Q: What does PBE+U give for Na2Mn2As3O11 in C2 (element: Na)?
A: The average binding energy of the Na atoms is 4.18 eV/atom, the average open-circuit voltage (OCV) for full sodium removal is 4.18 V and the relative volume increase over the lattice with all sodium extracted is 8.7 %.

Q: What does r2SCAN+U give for RuNiYNaO6 in Pc (element: Na)?
A: The average binding energy of the Na atoms is 4.33 eV/atom, the average open-circuit voltage (OCV) for full sodium removal is 4.33 V, the relative volume increase over the lattice with all sodium extracted is 3.8 %, the E_hull of the fully Na-depleted phase (that phase excluded from the hull) is 168 meV/atom and the maximum lattice strain upon complete sodium deintercalation is 2.3 %.